Relaxed structures from a DFT study of the reaction O-H* + O-GaMe2* → (O)2GaMe* + CH4 (later ligand exchange; following O-H* + GaMe3 → O-GaMe2* + CH4; the grafted Ga is bonded to two O of the surface) on hydroxylated monoclinic HfO2(001), with 7.6 bridging OH per nm²

They can include metastable forms, forms that only their symmetry keeps from distorting, and reference structures, such as a clean host or a free molecule. Many lattices were held, and may come from another functional. Learned potentials proposed many of the starting structures, and made any amorphous part.

A slab (2 C, 1 Ga, 21 H, 32 Hf and 72 O atoms), relaxed in r2SCAN+rVV10 with the first 36 atoms held:
128
Lattice="10.179 0 0 0 10.3684 0 0 0 27.5" pbc="T T F"
H 3.292 1.962 6
H 8.381 1.962 6.001
H 3.289 7.146 6
H 8.379 7.145 6
O 3.831 1.323 6.473
O 8.92 1.324 6.473
O 3.829 6.508 6.472
O 8.919 6.507 6.472
H 0.565 0.193 6.641
H 5.654 0.192 6.641
H 0.564 5.377 6.64
H 5.653 5.374 6.643
O 4.339 3.886 6.775
O 9.429 3.885 6.775
O 4.34 9.07 6.774
O 9.429 9.07 6.774
O 1.188 0.791 7.1
O 6.277 0.791 7.099
O 1.187 5.975 7.099
O 6.276 5.973 7.1
Hf 2.993 4.966 7.691
Hf 8.083 4.966 7.691
Hf 2.994 10.15 7.691
Hf 8.083 10.15 7.691
Hf 5.069 2.406 7.925
Hf 10.158 2.406 7.924
Hf 5.069 7.59 7.924
Hf 10.158 7.59 7.924
O 1.733 3.438 8.218
O 6.823 3.437 8.218
O 1.733 8.621 8.218
O 6.823 8.621 8.218
O 3.591 1.225 9.029
O 8.681 1.225 9.029
O 3.592 6.409 9.028
O 8.681 6.409 9.028
O 4.034 3.888 9.307
O 9.121 3.887 9.31
O 4.033 9.072 9.305
O 9.125 9.072 9.3
O 0.812 1.648 9.83
O 5.901 1.647 9.831
O 0.809 6.83 9.834
O 5.903 6.829 9.831
Hf 2.464 2.772 10.196
Hf 7.552 2.773 10.199
Hf 2.463 7.955 10.194
Hf 7.555 7.956 10.193
Hf 9.788 0.215 10.647
Hf 4.693 0.218 10.65
Hf 4.699 5.402 10.651
Hf 9.785 5.398 10.655
O 1.298 4.261 10.937
O 6.387 4.26 10.945
O 6.385 9.447 10.931
O 1.301 9.451 10.931
O 3.123 1.327 11.596
O 8.216 1.324 11.596
O 3.128 6.51 11.593
O 8.213 6.509 11.603
O 8.711 9.015 11.841
O 3.622 3.836 11.865
O 8.705 3.832 11.877
O 3.618 9.021 11.861
O 0.35 0.892 12.529
O 5.446 0.907 12.521
O 0.354 6.074 12.527
O 5.45 6.089 12.526
Hf 2.053 4.944 12.807
Hf 7.142 4.947 12.816
Hf 2.052 10.132 12.805
Hf 7.151 10.15 12.787
Hf 4.283 2.401 13.269
Hf 9.371 2.387 13.284
Hf 4.273 7.579 13.26
Hf 9.369 7.579 13.256
O 0.857 3.499 13.61
O 5.952 3.506 13.622
O 0.862 8.672 13.593
O 5.938 8.709 13.604
O 2.701 1.283 14.162
O 7.779 1.281 14.176
O 2.704 6.463 14.155
O 7.786 6.465 14.19
O 3.167 3.947 14.419
O 8.267 3.956 14.443
O 3.162 9.132 14.419
O 8.266 9.143 14.365
O 4.997 6.945 15.244
O 10.075 6.938 15.245
O 4.989 1.763 15.261
O 10.069 1.763 15.264
Hf 1.661 2.759 15.523
Hf 6.765 2.753 15.541
Hf 1.666 7.952 15.52
Hf 6.758 8.003 15.465
Hf 3.725 0.221 15.777
Hf 8.808 0.169 15.803
Hf 3.743 5.402 15.771
Hf 8.84 5.395 15.788
O 0.473 4.415 16.303
O 5.561 4.391 16.325
O 0.496 9.609 16.278
O 5.537 9.593 16.303
O 2.38 1.3 16.712
O 7.488 1.312 16.73
O 2.395 6.483 16.693
H 1.109 10.23 16.727
H 1.094 5.028 16.754
H 6.169 4.99 16.804
O 7.437 6.481 16.755
H 6.178 10.187 16.751
O 7.998 8.978 16.868
O 2.899 3.855 16.969
O 8.005 3.874 17.004
O 2.902 9.032 16.972
H 3.432 8.384 17.444
H 3.42 3.209 17.453
H 8.529 3.205 17.455
H 0.412 7.228 18.122
Ga 8.017 7.662 18.264
C 9.779 7.005 18.816
H 5.546 8.063 18.771
H 9.748 5.919 18.967
C 6.443 7.96 19.39
H 10.054 7.444 19.779
H 6.549 8.883 19.966
H 6.282 7.14 20.095

A slab (2 C, 1 Ga, 21 H, 32 Hf and 72 O atoms), relaxed in r2SCAN+rVV10 with the first 36 atoms held:
128
Lattice="10.179 0 0 0 10.3684 0 0 0 27.5" pbc="T T F"
H 3.292 1.962 6
H 8.381 1.962 6.001
H 3.289 7.146 6
H 8.379 7.145 6
O 3.831 1.323 6.473
O 8.92 1.324 6.473
O 3.829 6.508 6.472
O 8.919 6.507 6.472
H 0.565 0.193 6.641
H 5.654 0.192 6.641
H 0.564 5.377 6.64
H 5.653 5.374 6.643
O 4.339 3.886 6.775
O 9.429 3.885 6.775
O 4.34 9.07 6.774
O 9.429 9.07 6.774
O 1.188 0.791 7.1
O 6.277 0.791 7.099
O 1.187 5.975 7.099
O 6.276 5.973 7.1
Hf 2.993 4.966 7.691
Hf 8.083 4.966 7.691
Hf 2.994 10.15 7.691
Hf 8.083 10.15 7.691
Hf 5.069 2.406 7.925
Hf 10.158 2.406 7.924
Hf 5.069 7.59 7.924
Hf 10.158 7.59 7.924
O 1.733 3.438 8.218
O 6.823 3.437 8.218
O 1.733 8.621 8.218
O 6.823 8.621 8.218
O 3.591 1.225 9.029
O 8.681 1.225 9.029
O 3.592 6.409 9.028
O 8.681 6.409 9.028
O 4.034 3.889 9.308
O 9.121 3.886 9.308
O 4.034 9.072 9.305
O 9.124 9.071 9.303
O 0.812 1.649 9.831
O 5.902 1.648 9.827
O 0.807 6.833 9.831
O 5.903 6.83 9.831
Hf 2.465 2.772 10.197
Hf 7.552 2.774 10.197
Hf 2.46 7.959 10.191
Hf 7.554 7.957 10.198
Hf 9.791 0.214 10.645
Hf 4.697 0.219 10.651
Hf 4.694 5.406 10.652
Hf 9.787 5.397 10.655
O 1.301 4.263 10.93
O 6.385 4.267 10.94
O 6.389 9.448 10.934
O 1.306 9.457 10.929
O 3.126 1.326 11.602
O 8.22 1.323 11.587
O 3.127 6.519 11.586
O 8.211 6.511 11.616
O 3.624 3.838 11.87
O 8.702 3.835 11.872
O 3.62 9.026 11.864
O 8.71 9.017 11.856
O 0.354 0.892 12.529
O 5.455 0.908 12.512
O 0.356 6.072 12.519
O 5.444 6.099 12.531
Hf 2.061 4.942 12.811
Hf 7.125 4.942 12.812
Hf 2.053 10.134 12.811
Hf 7.164 10.163 12.79
Hf 4.281 2.39 13.277
Hf 9.388 2.395 13.272
Hf 4.245 7.585 13.257
Hf 9.368 7.561 13.263
O 0.864 3.515 13.614
O 5.957 3.492 13.608
O 0.856 8.659 13.567
O 5.933 8.718 13.609
O 2.738 6.43 14.135
O 2.688 1.281 14.18
O 7.816 1.283 14.159
O 7.741 6.46 14.225
O 3.179 3.926 14.446
O 8.272 3.948 14.435
O 3.145 9.132 14.425
O 8.262 9.136 14.398
O 5.027 1.716 15.228
O 10.063 6.88 15.215
O 10.091 1.789 15.258
O 5.008 6.967 15.276
Hf 6.729 8.031 15.423
Hf 6.784 2.705 15.523
Hf 1.678 2.782 15.55
Hf 1.584 8.07 15.553
Hf 3.698 0.237 15.804
Hf 8.936 0.155 15.803
Hf 3.719 5.435 15.768
Hf 8.835 5.367 15.769
O 0.414 9.501 16.23
O 0.459 4.438 16.318
O 5.556 4.36 16.288
O 5.547 9.606 16.314
O 7.54 1.297 16.723
H 1.098 5.109 16.66
O 2.36 6.52 16.675
H 6.201 10.247 16.679
O 2.508 1.436 16.755
H 6.137 4.86 16.885
O 7.49 6.508 16.857
O 7.997 3.876 17.022
O 2.885 3.955 17.025
O 7.953 9.005 16.951
O 2.937 9.058 17.013
H 3.538 8.363 17.296
H 3.419 3.244 17.396
H 8.51 3.172 17.433
Ga 7.875 7.733 18.196
H 10.175 7.935 18.265
H 1.243 6.781 18.633
H 9.767 6.195 18.73
C 0.227 7.069 18.91
H 0.155 7.356 19.958
C 7.348 7.628 20.04
H 6.264 7.748 20.09
H 7.62 6.657 20.456
H 7.818 8.421 20.621

A slab (2 C, 1 Ga, 21 H, 32 Hf and 72 O atoms), relaxed in r2SCAN+rVV10 with the first 36 atoms held:
128
Lattice="10.179 0 0 0 10.3684 0 0 0 27.5" pbc="T T F"
H 3.292 1.962 6
H 8.381 1.962 6.001
H 3.289 7.146 6
H 8.379 7.145 6
O 3.831 1.323 6.473
O 8.92 1.324 6.473
O 3.829 6.508 6.472
O 8.919 6.507 6.472
H 0.565 0.193 6.641
H 5.654 0.192 6.641
H 0.564 5.377 6.64
H 5.653 5.374 6.643
O 4.339 3.886 6.775
O 9.429 3.885 6.775
O 4.34 9.07 6.774
O 9.429 9.07 6.774
O 1.188 0.791 7.1
O 6.277 0.791 7.099
O 1.187 5.975 7.099
O 6.276 5.973 7.1
Hf 2.993 4.966 7.691
Hf 8.083 4.966 7.691
Hf 2.994 10.15 7.691
Hf 8.083 10.15 7.691
Hf 5.069 2.406 7.925
Hf 10.158 2.406 7.924
Hf 5.069 7.59 7.924
Hf 10.158 7.59 7.924
O 1.733 3.438 8.218
O 6.823 3.437 8.218
O 1.733 8.621 8.218
O 6.823 8.621 8.218
O 3.591 1.225 9.029
O 8.681 1.225 9.029
O 3.592 6.409 9.028
O 8.681 6.409 9.028
O 4.034 3.889 9.308
O 9.121 3.886 9.308
O 4.035 9.072 9.305
O 9.124 9.071 9.303
O 0.812 1.65 9.831
O 5.901 1.648 9.828
O 0.807 6.833 9.831
O 5.903 6.83 9.832
Hf 2.466 2.772 10.197
Hf 7.553 2.774 10.197
Hf 2.46 7.959 10.191
Hf 7.555 7.957 10.198
Hf 9.791 0.213 10.645
Hf 4.697 0.219 10.651
Hf 4.695 5.405 10.652
Hf 9.787 5.397 10.655
O 1.301 4.262 10.93
O 6.385 4.266 10.941
O 6.389 9.449 10.933
O 1.307 9.458 10.926
O 3.126 1.327 11.603
O 8.22 1.323 11.587
O 3.128 6.519 11.585
O 8.21 6.51 11.616
O 3.624 3.838 11.871
O 8.702 3.835 11.871
O 3.62 9.025 11.863
O 8.71 9.016 11.854
O 0.354 0.892 12.529
O 5.454 0.906 12.513
O 0.356 6.071 12.518
O 5.444 6.097 12.532
Hf 2.061 4.941 12.811
Hf 7.126 4.941 12.813
Hf 2.053 10.134 12.81
Hf 7.164 10.162 12.79
Hf 4.28 2.39 13.277
Hf 9.388 2.396 13.272
Hf 4.245 7.585 13.256
Hf 9.367 7.56 13.262
O 0.864 3.515 13.614
O 5.957 3.491 13.607
O 0.857 8.656 13.563
O 5.934 8.715 13.607
O 2.739 6.43 14.134
O 2.687 1.28 14.179
O 7.817 1.282 14.157
O 7.742 6.459 14.225
O 3.179 3.926 14.445
O 8.272 3.948 14.434
O 3.146 9.131 14.423
O 8.262 9.135 14.396
O 5.024 1.718 15.229
O 10.064 6.879 15.213
O 10.091 1.791 15.258
O 5.01 6.965 15.277
Hf 6.73 8.03 15.422
Hf 6.783 2.705 15.522
Hf 1.585 8.067 15.548
Hf 1.678 2.782 15.551
Hf 3.697 0.235 15.804
Hf 8.936 0.155 15.8
Hf 3.719 5.434 15.768
Hf 8.837 5.365 15.768
O 0.414 9.499 16.222
O 0.461 4.439 16.319
O 5.558 4.361 16.288
O 5.546 9.606 16.311
O 7.537 1.296 16.72
H 1.102 5.112 16.657
O 2.357 6.516 16.673
H 6.2 10.245 16.678
O 2.505 1.433 16.754
H 6.138 4.86 16.885
O 7.496 6.509 16.859
O 7.952 9.008 16.948
O 2.891 3.95 17.022
O 7.996 3.873 17.019
O 2.936 9.054 17.011
H 3.539 8.361 17.296
H 3.43 3.24 17.386
H 8.506 3.168 17.432
Ga 7.882 7.736 18.194
H 0.004 7.971 18.217
H 1.277 6.871 18.646
H 9.819 6.234 18.721
C 0.246 7.133 18.893
H 0.145 7.446 19.93
C 7.38 7.644 20.046
H 6.302 7.805 20.12
H 7.625 6.665 20.456
H 7.89 8.42 20.617

A slab (2 C, 1 Ga, 21 H, 32 Hf and 72 O atoms), relaxed in r2SCAN+rVV10 with the first 36 atoms held:
128
Lattice="10.179 0 0 0 10.3684 0 0 0 27.5" pbc="T T F"
H 3.292 1.962 6
H 8.381 1.962 6.001
H 3.289 7.146 6
H 8.379 7.145 6
O 3.831 1.323 6.473
O 8.92 1.324 6.473
O 3.829 6.508 6.472
O 8.919 6.507 6.472
H 0.565 0.193 6.641
H 5.654 0.192 6.641
H 0.564 5.377 6.64
H 5.653 5.374 6.643
O 4.339 3.886 6.775
O 9.429 3.885 6.775
O 4.34 9.07 6.774
O 9.429 9.07 6.774
O 1.188 0.791 7.1
O 6.277 0.791 7.099
O 1.187 5.975 7.099
O 6.276 5.973 7.1
Hf 2.993 4.966 7.691
Hf 8.083 4.966 7.691
Hf 2.994 10.15 7.691
Hf 8.083 10.15 7.691
Hf 5.069 2.406 7.925
Hf 10.158 2.406 7.924
Hf 5.069 7.59 7.924
Hf 10.158 7.59 7.924
O 1.733 3.438 8.218
O 6.823 3.437 8.218
O 1.733 8.621 8.218
O 6.823 8.621 8.218
O 3.591 1.225 9.029
O 8.681 1.225 9.029
O 3.592 6.409 9.028
O 8.681 6.409 9.028
O 4.031 3.887 9.313
O 9.121 3.883 9.308
O 4.03 9.07 9.313
O 9.121 9.068 9.309
O 0.822 1.631 9.813
O 5.909 1.636 9.821
O 0.823 6.814 9.804
O 5.907 6.823 9.821
Hf 2.46 2.771 10.198
Hf 7.551 2.774 10.199
Hf 2.459 7.953 10.196
Hf 7.55 7.956 10.199
Hf 9.788 0.219 10.647
Hf 9.791 5.404 10.646
Hf 4.697 0.221 10.653
Hf 4.693 5.409 10.653
O 6.38 4.259 10.943
O 1.287 4.244 10.952
O 1.285 9.424 10.958
O 6.371 9.425 10.959
O 3.132 1.33 11.598
O 8.22 1.326 11.595
O 3.133 6.519 11.591
O 8.219 6.513 11.602
O 3.613 3.85 11.881
O 8.706 3.842 11.875
O 3.617 9.029 11.886
O 8.702 9.029 11.873
O 0.386 0.943 12.484
O 5.466 0.929 12.503
O 0.395 6.139 12.463
O 5.464 6.126 12.512
Hf 2.052 4.957 12.819
Hf 7.134 4.951 12.809
Hf 2.046 10.136 12.817
Hf 7.145 10.14 12.812
Hf 4.28 2.395 13.271
Hf 9.381 2.385 13.267
Hf 4.275 7.589 13.279
Hf 9.365 7.564 13.266
O 5.924 3.541 13.621
O 0.817 3.569 13.652
O 5.91 8.75 13.677
O 0.789 8.772 13.665
O 2.696 1.287 14.166
O 7.806 1.262 14.166
O 7.773 6.442 14.191
O 2.743 6.458 14.152
O 8.257 3.904 14.438
O 8.239 9.107 14.447
O 3.164 3.941 14.459
O 3.128 9.127 14.451
O 0.019 6.759 15.093
O 5.03 1.711 15.21
O 10.166 1.667 15.209
O 5.05 6.917 15.288
Hf 1.681 2.781 15.543
Hf 6.739 2.786 15.521
Hf 6.735 8.049 15.535
Hf 1.599 8.028 15.562
Hf 8.894 5.362 15.728
Hf 3.699 0.244 15.799
Hf 8.832 0.229 15.806
Hf 3.703 5.451 15.797
O 5.479 4.335 16.342
O 0.416 4.319 16.398
O 5.425 9.541 16.375
O 0.093 9.147 16.45
O 2.502 1.44 16.746
O 7.631 1.5 16.724
O 2.365 6.559 16.704
O 7.932 6.788 16.748
H 1.038 4.86 16.922
O 2.841 3.97 17.041
O 7.873 4.053 17.035
H 6.043 4.69 17.048
O 2.78 9.138 17.015
O 7.735 9.271 17.041
H 6.084 9.967 16.961
H 3.366 3.278 17.456
H 8.33 3.359 17.523
H 3.317 8.469 17.453
Ga 9.072 8.14 17.606
H 6.063 6.346 18.563
H 4.263 6.442 18.586
H 5.258 7.924 18.679
C 5.195 6.872 18.963
H 0.623 6.995 19.01
C 9.872 7.517 19.251
H 9.2 6.837 19.776
H 10.118 8.361 19.897
H 5.195 6.792 20.05

A slab (2 C, 1 Ga, 21 H, 32 Hf and 72 O atoms), relaxed in r2SCAN+rVV10 with the first 36 atoms held:
128
Lattice="10.179 0 0 0 10.3684 0 0 0 27.5" pbc="T T F"
H 3.292 1.962 6
H 8.381 1.962 6.001
H 3.289 7.146 6
H 8.379 7.145 6
O 3.831 1.323 6.473
O 8.92 1.324 6.473
O 3.829 6.508 6.472
O 8.919 6.507 6.472
H 0.565 0.193 6.641
H 5.654 0.192 6.641
H 0.564 5.377 6.64
H 5.653 5.374 6.643
O 4.339 3.886 6.775
O 9.429 3.885 6.775
O 4.34 9.07 6.774
O 9.429 9.07 6.774
O 1.188 0.791 7.1
O 6.277 0.791 7.099
O 1.187 5.975 7.099
O 6.276 5.973 7.1
Hf 2.993 4.966 7.691
Hf 8.083 4.966 7.691
Hf 2.994 10.15 7.691
Hf 8.083 10.15 7.691
Hf 5.069 2.406 7.925
Hf 10.158 2.406 7.924
Hf 5.069 7.59 7.924
Hf 10.158 7.59 7.924
O 1.733 3.438 8.218
O 6.823 3.437 8.218
O 1.733 8.621 8.218
O 6.823 8.621 8.218
O 3.591 1.225 9.029
O 8.681 1.225 9.029
O 3.592 6.409 9.028
O 8.681 6.409 9.028
O 4.031 3.887 9.313
O 9.122 3.882 9.308
O 4.03 9.07 9.313
O 9.121 9.068 9.309
O 0.823 1.63 9.814
O 5.909 1.636 9.822
O 0.823 6.814 9.804
O 5.907 6.823 9.821
Hf 2.46 2.771 10.198
Hf 7.551 2.773 10.198
Hf 2.459 7.952 10.196
Hf 7.55 7.956 10.199
Hf 9.788 0.218 10.647
Hf 9.791 5.404 10.646
Hf 4.697 0.221 10.653
Hf 4.694 5.409 10.653
O 6.379 4.259 10.943
O 1.287 4.244 10.951
O 1.285 9.423 10.958
O 6.371 9.425 10.959
O 3.131 1.33 11.598
O 8.22 1.326 11.595
O 3.132 6.518 11.591
O 8.219 6.512 11.602
O 3.613 3.849 11.881
O 8.706 3.842 11.875
O 3.617 9.029 11.886
O 8.702 9.029 11.873
O 0.386 0.941 12.485
O 5.466 0.928 12.503
O 0.395 6.139 12.463
O 5.464 6.125 12.512
Hf 2.052 4.957 12.819
Hf 7.133 4.951 12.808
Hf 2.046 10.135 12.816
Hf 7.145 10.14 12.812
Hf 4.28 2.395 13.271
Hf 9.381 2.385 13.267
Hf 4.275 7.588 13.278
Hf 9.366 7.564 13.266
O 5.923 3.541 13.62
O 0.817 3.567 13.652
O 5.911 8.749 13.677
O 0.79 8.771 13.666
O 2.695 1.286 14.165
O 7.806 1.262 14.166
O 7.774 6.441 14.19
O 2.742 6.458 14.152
O 8.256 3.903 14.437
O 8.24 9.106 14.447
O 3.163 3.94 14.458
O 3.128 9.126 14.45
O 0.019 6.759 15.093
O 5.03 1.711 15.209
O 10.165 1.667 15.209
O 5.049 6.916 15.287
Hf 1.681 2.78 15.543
Hf 6.74 2.785 15.521
Hf 6.735 8.048 15.534
Hf 1.6 8.025 15.562
Hf 8.894 5.361 15.727
Hf 3.698 0.244 15.799
Hf 8.831 0.228 15.806
Hf 3.704 5.449 15.796
O 5.48 4.335 16.343
O 0.418 4.32 16.396
O 5.424 9.539 16.374
O 0.094 9.145 16.453
O 2.498 1.436 16.745
O 7.629 1.498 16.723
O 2.365 6.555 16.704
O 7.931 6.787 16.746
H 1.04 4.865 16.916
O 2.843 3.966 17.039
O 7.874 4.051 17.034
H 6.044 4.691 17.047
O 2.781 9.135 17.015
O 7.734 9.27 17.04
H 6.082 9.964 16.961
H 3.324 8.467 17.448
H 3.37 3.274 17.452
H 8.332 3.36 17.526
Ga 9.073 8.14 17.606
H 4.292 6.445 18.597
H 6.092 6.354 18.573
H 5.283 7.929 18.707
H 0.55 6.91 19.033
C 5.222 6.874 18.98
C 9.848 7.514 19.261
H 9.128 6.911 19.815
H 10.168 8.359 19.874
H 5.222 6.781 20.065

A slab (1 C, 1 Ga, 17 H, 32 Hf and 72 O atoms), relaxed in r2SCAN+rVV10 with the first 36 atoms held:
123
Lattice="10.179 0 0 0 10.3684 0 0 0 27.5" pbc="T T F"
H 3.292 1.962 6
H 8.381 1.962 6.001
H 3.289 7.146 6
H 8.379 7.145 6
O 3.831 1.323 6.473
O 8.92 1.324 6.473
O 3.829 6.508 6.472
O 8.919 6.507 6.472
H 0.565 0.193 6.641
H 5.654 0.192 6.641
H 0.564 5.377 6.64
H 5.653 5.374 6.643
O 4.339 3.886 6.775
O 9.429 3.885 6.775
O 4.34 9.07 6.774
O 9.429 9.07 6.774
O 1.188 0.791 7.1
O 6.277 0.791 7.099
O 1.187 5.975 7.099
O 6.276 5.973 7.1
Hf 2.993 4.966 7.691
Hf 8.083 4.966 7.691
Hf 2.994 10.15 7.691
Hf 8.083 10.15 7.691
Hf 5.069 2.406 7.925
Hf 10.158 2.406 7.924
Hf 5.069 7.59 7.924
Hf 10.158 7.59 7.924
O 1.733 3.438 8.218
O 6.823 3.437 8.218
O 1.733 8.621 8.218
O 6.823 8.621 8.218
O 3.591 1.225 9.029
O 8.681 1.225 9.029
O 3.592 6.409 9.028
O 8.681 6.409 9.028
O 4.035 3.887 9.306
O 9.121 3.886 9.306
O 4.034 9.072 9.307
O 9.122 9.074 9.306
O 5.904 1.64 9.827
O 0.808 1.651 9.837
O 0.81 6.835 9.832
O 5.905 6.826 9.824
Hf 2.465 2.771 10.195
Hf 7.551 2.772 10.197
Hf 2.464 7.958 10.198
Hf 7.552 7.957 10.193
Hf 4.696 5.404 10.649
Hf 9.789 5.397 10.647
Hf 4.693 0.218 10.654
Hf 9.785 0.218 10.655
O 1.304 4.264 10.931
O 6.384 4.258 10.942
O 6.378 9.44 10.947
O 1.302 9.458 10.931
O 3.125 1.328 11.597
O 8.213 1.33 11.604
O 3.128 6.51 11.593
O 8.219 6.509 11.586
O 3.624 3.835 11.866
O 8.708 3.838 11.866
O 3.621 9.025 11.868
O 8.701 9.02 11.855
O 0.341 0.888 12.547
O 5.453 0.917 12.521
O 0.353 6.066 12.524
O 5.457 6.103 12.512
Hf 2.055 4.945 12.805
Hf 7.146 4.961 12.804
Hf 2.052 10.13 12.812
Hf 7.141 10.139 12.804
Hf 9.371 7.573 13.248
Hf 4.271 2.395 13.27
Hf 9.368 2.406 13.277
Hf 4.289 7.584 13.274
O 0.863 3.49 13.602
O 5.936 3.521 13.629
O 0.87 8.663 13.581
O 5.939 8.727 13.646
O 2.707 1.278 14.163
O 7.781 1.278 14.196
O 2.704 6.461 14.154
O 7.796 6.474 14.151
O 3.164 3.943 14.423
O 8.248 3.963 14.42
O 3.161 9.122 14.425
O 8.288 9.119 14.403
O 4.993 6.931 15.231
O 10.075 6.953 15.246
O 5.003 1.756 15.272
O 10.051 1.8 15.282
Hf 1.667 2.763 15.532
Hf 6.743 2.808 15.507
Hf 1.669 7.936 15.513
Hf 6.746 7.999 15.557
Hf 8.857 0.166 15.743
Hf 3.743 0.185 15.79
Hf 3.739 5.402 15.77
Hf 8.807 5.437 15.779
O 0.502 9.629 16.214
O 0.466 4.411 16.305
O 5.569 4.414 16.321
O 5.448 9.525 16.392
O 2.382 1.289 16.706
H 6.193 5.071 16.715
O 2.391 6.475 16.7
O 7.407 6.47 16.683
H 1.113 10.248 16.678
O 7.469 1.326 16.777
H 1.086 5.021 16.757
O 2.91 3.847 16.974
O 8.005 3.853 16.962
O 2.835 9.031 16.996
O 7.925 9.151 16.954
H 3.433 3.193 17.445
H 8.595 3.216 17.374
H 3.402 8.378 17.418
Ga 6.606 10.255 17.698
C 5.993 0.169 19.509
H 4.918 0.366 19.519
H 6.51 1.018 19.959
H 6.184 9.648 20.112

A slab (1 C, 1 Ga, 17 H, 32 Hf and 72 O atoms), relaxed in r2SCAN+rVV10 with the first 36 atoms held:
123
Lattice="10.179 0 0 0 10.3684 0 0 0 27.5" pbc="T T F"
H 3.292 1.962 6
H 8.381 1.962 6.001
H 3.289 7.146 6
H 8.379 7.145 6
O 3.831 1.323 6.473
O 8.92 1.324 6.473
O 3.829 6.508 6.472
O 8.919 6.507 6.472
H 0.565 0.193 6.641
H 5.654 0.192 6.641
H 0.564 5.377 6.64
H 5.653 5.374 6.643
O 4.339 3.886 6.775
O 9.429 3.885 6.775
O 4.34 9.07 6.774
O 9.429 9.07 6.774
O 1.188 0.791 7.1
O 6.277 0.791 7.099
O 1.187 5.975 7.099
O 6.276 5.973 7.1
Hf 2.993 4.966 7.691
Hf 8.083 4.966 7.691
Hf 2.994 10.15 7.691
Hf 8.083 10.15 7.691
Hf 5.069 2.406 7.925
Hf 10.158 2.406 7.924
Hf 5.069 7.59 7.924
Hf 10.158 7.59 7.924
O 1.733 3.438 8.218
O 6.823 3.437 8.218
O 1.733 8.621 8.218
O 6.823 8.621 8.218
O 3.591 1.225 9.029
O 8.681 1.225 9.029
O 3.592 6.409 9.028
O 8.681 6.409 9.028
O 4.035 3.887 9.306
O 9.122 3.886 9.306
O 4.034 9.072 9.307
O 9.123 9.074 9.306
O 5.904 1.641 9.828
O 0.808 1.651 9.838
O 0.81 6.835 9.833
O 5.904 6.827 9.825
Hf 2.465 2.771 10.195
Hf 7.551 2.772 10.198
Hf 2.464 7.958 10.199
Hf 7.553 7.957 10.193
Hf 4.696 5.404 10.649
Hf 9.789 5.397 10.647
Hf 4.693 0.218 10.654
Hf 9.785 0.218 10.655
O 1.304 4.264 10.931
O 6.383 4.257 10.942
O 6.378 9.439 10.948
O 1.302 9.458 10.931
O 3.125 1.328 11.597
O 8.212 1.33 11.604
O 3.128 6.51 11.593
O 8.219 6.509 11.586
O 3.624 3.835 11.866
O 8.708 3.837 11.866
O 3.622 9.025 11.867
O 8.702 9.02 11.854
O 0.341 0.886 12.548
O 5.452 0.915 12.523
O 0.353 6.065 12.525
O 5.457 6.101 12.513
Hf 2.055 4.945 12.805
Hf 7.146 4.961 12.804
Hf 2.052 10.13 12.812
Hf 7.142 10.139 12.805
Hf 9.37 7.573 13.248
Hf 4.271 2.395 13.269
Hf 9.368 2.406 13.277
Hf 4.289 7.584 13.273
O 0.863 3.49 13.602
O 5.937 3.52 13.629
O 0.871 8.661 13.58
O 5.939 8.728 13.646
O 2.707 1.277 14.163
O 7.781 1.278 14.196
O 2.704 6.46 14.154
O 7.795 6.474 14.151
O 3.164 3.943 14.422
O 8.248 3.963 14.419
O 3.162 9.122 14.425
O 8.289 9.119 14.401
O 4.991 6.932 15.232
O 10.073 6.954 15.248
O 5.004 1.755 15.273
O 10.05 1.802 15.282
Hf 1.667 2.764 15.532
Hf 6.743 2.808 15.507
Hf 1.669 7.935 15.513
Hf 6.745 7.999 15.557
Hf 8.857 0.166 15.741
Hf 3.743 0.184 15.79
Hf 3.74 5.402 15.769
Hf 8.807 5.436 15.779
O 0.503 9.631 16.211
O 0.467 4.413 16.305
O 5.572 4.417 16.319
O 5.448 9.526 16.393
O 2.381 1.288 16.706
H 1.089 5.029 16.749
H 6.197 5.077 16.707
O 2.39 6.472 16.699
O 7.406 6.469 16.682
H 1.115 10.252 16.669
O 7.471 1.326 16.778
O 2.913 3.845 16.974
O 8.006 3.852 16.962
O 2.835 9.028 16.994
O 7.926 9.149 16.952
H 3.437 3.189 17.44
H 8.594 3.215 17.376
H 3.402 8.378 17.419
Ga 6.609 10.253 17.698
C 6.004 0.162 19.511
H 5.015 0.627 19.512
H 5.933 9.575 20.033
H 6.694 0.811 20.051
